DFT results

Compound, Symmetry, Method, net magnetic moment μ [Bohr magnetons per atom]
Ge2PdSeTe3, #166, r²SCAN, 0.00
As2Mo2Sr, #139, r²SCAN, 0.00